Calculated properties

| compound | symmetry | functional | phonon free energy at 50 K [meV atom⁻¹] | phonon free energy at 100 K [meV atom⁻¹] | phonon free energy at 200 K [meV atom⁻¹] | phonon free energy at 298 K [meV atom⁻¹] | phonon free energy at 600 K [meV atom⁻¹] | phonon free energy at 1000 K [meV atom⁻¹] |
|---|---|---|---|---|---|---|---|---|
| lithium iron nitride (Li$_3$FeN$_2$) | Ibam, #72 | r2SCAN | 76 | 76 | 71 | 60 | -9 | -154 |